| formula | space group | case | functional | remark | result |
|---|---|---|---|---|---|
| V2Cl | C222, no. 21 | (001) surface, 5.7 Å film | DFT-PBE | - | density of states within about 0.2 eV of the Fermi level 2.430 states/eV per atom |
| GeSiN2O | Cm, no. 8 | C_{N} center (next to 2 Ge and 1 Si), 1 in 12 | HSE06@PBE | - | theoretical gap between filled and empty levels 2.727 eV; net spin moment of the cell 1 μB; largest spin moment on one atom 0.256 μB |
| W2MoS4Se2 | Cm, no. 8 | - | PET-MAD-S 1.6+D3(BJ) (machine-learned potential) | - | formation energy -0.91 eV per atom |
| BaSr2TiSn2O9 | P-3m1, no. 164 | - | rigid-ion Morse (force field) | doubtful: the cell and its end members may not have kept one structure | energy of mixing from BaSr2Ti3O9 and BaSr2Sn3O9 in the P-3m1 structure -1.902 meV/atom |
| In2SeS | P21/m | sheet, 1 layer | HSE06@PBE | - | ionization energy 6.04 eV |
| Ru2P | Pnma, no. 62 | (010) surface, 3.8 Å film | DFT-PBEsol | - | density of states within about 0.2 eV of the Fermi level 1.259 states/eV per atom |
| PtS2 | P-3m1, no. 164 | two-dimensional structure, 1 layer | DFT-PBE | - | electron affinity 4.49 eV |
| Cu2InAl3 | Fmm2, no. 42 | - | PET-OMat-S (machine-learned potential) | - | volume 16.2 Å³ per atom |
| CdMg2ZnO4 | Pm, no. 6 | V_{Mg}× center (site 2 of 2), 32-atom cell, from the pure elements | SevenNet-l3i5 (machine-learned potential) | - | formation energy 7.83 eV |
| NiPdCo4S8 | F-43m, no. 216 | - | PET-OMat-S (machine-learned potential) | - | highest zone-centre vibration of the computed cell 411.6 cm⁻¹; energy of mixing from NiCo2S4 and PdCo2S4 in the I41/amd structure 6.089 meV/atom |
| RbO | Immm, no. 71 | (100) surface, 6.2 Å film | TPSS | - | ionization energy 1.99 eV |
| Cd2ZnTe3 | I-4m2, no. 119 | (100) surface, 9.1 Å film | DFT-PBE | - | theoretical band gap 1.44 eV |